amorphous Al2O3 with 7.2 OH per nm², surface Al atom (bonded to 5 O, and to O of the adsorbate; 1.9 Å below the adsorbate-free surface's top heavy atom) beside intact adsorbed MeSO3H, coverage 0.90 per nm² | r²SCAN ΔSCF on r²SCAN+rVV10 geometries (remark: its lab check passed, but had no case like this; one small patch, and a learned potential made the glass; the surface is metastable, as it has a lower form; its calibration, in a metal, may not carry over; at best metastable, as a reacted form is lower) | core-level Al 2p3/2 binding energy (from the vacuum level of the adsorbate-free surface, calibrated to one measured line) 80.11 eV
pristine NiAl (110) facet, surface Al atom (bonded to 6 Ni and 4 Al, and to O of the adsorbate; 0.1 Å above the adsorbate-free surface's top heavy atom; one of 2 alike) beside adsorbed atomic O, θ = 1.08 nm⁻² | RPBE ΔSCF on r²SCAN+rVV10 geometries (remark: its lab check passed, but had no case like this; its calibration, in a metal, may not carry over) | core-level Al 2p3/2 binding energy (from the Fermi level, calibrated to one measured line) 72.78 eV
pristine RuAl (110) facet, surface Al atom (bonded to 6 Ru and 3 Al, and to 2 C of the adsorbate; 0.3 Å below the adsorbate-free surface's top heavy atom) beside intact adsorbed NiCp2, θ = 1.00 nm⁻² | RPBE ΔSCF on r²SCAN+rVV10 geometries (remark: its lab check passed, but had no case like this; partly dissociated, with a bond stretched by over 18%; its calibration, in a metal, may not carry over) | core-level Al 2p3/2 binding energy (from the Fermi level, calibrated to one measured line) 71.99 eV